Simulation summary

In4 Sm1 Te5 (space group R-3m, #166) by r2SCAN => ρ 6.35 g cm⁻³, signed distance to the hull of all other phases (positive above) 82 meV/atom, electronic DOS g(E_F) 0.39 per eV per atom
Cr1 F2 (space group Pna21, #33) by r2SCAN+U+rVV10 => ρ 3.97 g cm⁻³, signed distance to the hull of all other phases (positive above) 32 meV/atom [measured: Cr1 F2 (P21/c): density = 3.79 g/cm³ (298 K)]
Al4 O15 Sr6 Y2 (space group C2, #5) by r2SCAN => ρ 4.50 g cm⁻³, signed distance to the hull of all other phases (positive above) -10 meV/atom, atomization energy per atom 6.16 eV per atom
Cl3 Ti1 (space group C2/m, #12) by r2SCAN+rVV10 => ρ 2.70 g cm⁻³, signed distance to the hull of all other phases (positive above) -82 meV/atom, atomization energy per atom 4.20 eV per atom [measured: Cl3 Ti1 (phase not stated): cohesive energy = 3.93 eV per atom (heats of formation); Cl3 Ti1 (α, R-3): density = 2.66 g/cm³ (293 K, pycnometry)]
NiRuGa2 (space group Fm-3m) by r2SCAN => ρ 9.73 g cm⁻³, atomization energy per atom 4.50 eV per atom, electronic DOS g(E_F) 0.44 per eV per atom
As1 Rb1 Sn1 (space group P63mc, #186) by optB86b-vdW => ρ 4.61 g cm⁻³, signed distance to the hull of all other phases (positive above) -54 meV/atom
Ac2 Br1 Gd1 O4 (space group P4/mmm, #123) by r2SCAN+rVV10 => ρ 7.85 g cm⁻³, signed distance to the hull of all other phases (positive above) 113 meV/atom, atomization energy per atom 6.57 eV per atom
Al1 Br7 Pb2 (space group P1, #1) by r2SCAN+rVV10 => ρ 4.66 g cm⁻³, atomization energy per atom 3.10 eV per atom
Br6 Na3 Y1 (space group P-31m, #162) by PBE => ρ 3.02 g cm⁻³, signed distance to the hull of all other phases (positive above) 0 meV/atom, atomization energy per atom 3.29 eV per atom
Ge1 Ni1 Zr1 (space group P63mc, #186) by r2SCAN => ρ 7.76 g cm⁻³, signed distance to the hull of all other phases (positive above) 31 meV/atom, atomization energy per atom 5.57 eV per atom, electronic DOS g(E_F) 0.20 per eV per atom
NaBa3Rh (space group P63/mmc) by r2SCAN+rVV10 => ρ 3.94 g cm⁻³, signed distance to the hull of all other phases (positive above) -14 meV/atom, atomization energy per atom 2.88 eV per atom, electronic DOS g(E_F) 0.79 per eV per atom
α-SnSe (space group Pnma, #62) by r2SCAN => ρ 5.80 g cm⁻³, signed distance to the hull of all other phases (positive above) -94 meV/atom, atomization energy per atom 3.35 eV per atom [measured: density = 6.18 g/cm³ (theoretical (fully dense) density), cohesive energy = 619 kJ/mol (heats of formation)]
BaSbO3 (space group Fm-3m) by r2SCAN => ρ 6.68 g cm⁻³, atomization energy per atom 4.82 eV per atom
H3 Mg1 Na1 (space group Pnma, #62) by r2SCAN => ρ 1.52 g cm⁻³, signed distance to the hull of all other phases (positive above) -23 meV/atom, atomization energy per atom 2.26 eV per atom
BaO (space group P4/nmm) by r2SCAN => ρ 6.21 g cm⁻³, signed distance to the hull of all other phases (positive above) 110 meV/atom, atomization energy per atom 5.09 eV per atom [measured: BaO (Fm-3m): cohesive energy = 984 kJ/mol (heats of formation); BaO (rock salt, Fm-3m): density = 5.992 g/cm³ (298 K, X-ray density)]
O2 Si1 (space group I4/mcm, #140) by r2SCAN => ρ 2.58 g cm⁻³, signed distance to the hull of all other phases (positive above) 445 meV/atom, atomization energy per atom 6.03 eV per atom [measured: O2 Si1 (amorphous, fused quartz glass): density = 2.2 g/cm³ (293 K); O2 Si1 (quartz, P3121): cohesive energy = 446 kcal/mol (298 K)]
Ge2 Sr1 (space group P6/mmm, #191) by PBE => ρ 4.89 g cm⁻³, atomization energy per atom 3.46 eV per atom, electronic DOS g(E_F) 0.43 per eV per atom
F7 Li2 Pa1 (space group R3m, #160) by r2SCAN => ρ 3.13 g cm⁻³, atomization energy per atom 5.21 eV per atom
V12Ga (space group I4/m) by PBE => ρ 6.42 g cm⁻³, signed distance to the hull of all other phases (positive above) 1 meV/atom, atomization energy per atom 5.22 eV per atom, electronic DOS g(E_F) 1.39 per eV per atom
Cl3 Ni1 (space group P-1, #2) by r2SCAN+rVV10 => ρ 3.30 g cm⁻³, signed distance to the hull of all other phases (positive above) 68 meV/atom, atomization energy per atom 3.04 eV per atom
Co3 Li1 O5 (space group P-1, #2) by r2SCAN+U => ρ 5.47 g cm⁻³, signed distance to the hull of all other phases (positive above) 80 meV/atom
LaPd5As3 (space group Cmcm) by r2SCAN => ρ 9.05 g cm⁻³, atomization energy per atom 4.35 eV per atom, electronic DOS g(E_F) 0.613 per eV per atom
Ba2 O6 Tl1 U1 (space group Fm-3m, #225), spin polarization neglected by r2SCAN+U => ρ 7.78 g cm⁻³, electronic DOS g(E_F) 0.884 per eV per atom
As2 K2 Na1 Pr1 (space group P-4m2, #115) by r2SCAN => ρ 3.35 g cm⁻³, signed distance to the hull of all other phases (positive above) 33 meV/atom
K2 P2 Pd1 (space group Cmcm, #63) by r2SCAN+rVV10 => ρ 3.18 g cm⁻³, atomization energy per atom 3.30 eV per atom [measured: density = 3.142 g/cm³ (K2PdAs2 type, X-ray)]
MgHAsO4 (space group P21/c) by r2SCAN+D3 => ρ 4.69 g cm⁻³, signed distance to the hull of all other phases (positive above) 80 meV/atom
Co4 Fe5 Ge3 O16 (space group C2, #5) by r2SCAN => ρ 5.67 g cm⁻³, signed distance to the hull of all other phases (positive above) 22 meV/atom
Cu1 O3 V1 (space group Im-3, #204) by PBE => ρ 5.61 g cm⁻³, signed distance to the hull of all other phases (positive above) 137 meV/atom, atomization energy per atom 5.26 eV per atom, electronic DOS g(E_F) 0.36 per eV per atom
NaIO4 (space group P-1) by PBE => ρ 2.73 g cm⁻³, signed distance to the hull of all other phases (positive above) 132 meV/atom, atomization energy per atom 3.08 eV per atom [measured: NaIO4 (tetragonal, I41/a): density = 4.12 g/cm³ (single crystal)]
Rh1 Tc2 V1 (space group Cmcm, #63) by r2SCAN => ρ 10.47 g cm⁻³, signed distance to the hull of all other phases (positive above) 157 meV/atom, atomization energy per atom 5.84 eV per atom, electronic DOS g(E_F) 1.00 per eV per atom
Ag1 F7 K1 Ti1 (space group P21, #4) by r2SCAN+U => ρ 3.63 g cm⁻³, signed distance to the hull of all other phases (positive above) 19 meV/atom
Ca1 In2 S4 (space group R-3m, #166) by r2SCAN+rVV10 => ρ 3.72 g cm⁻³, signed distance to the hull of all other phases (positive above) 52 meV/atom, atomization energy per atom 4.04 eV per atom [measured: Ca1 In2 S4 (spinel, Fd-3m): density = 4.1 g/cm³]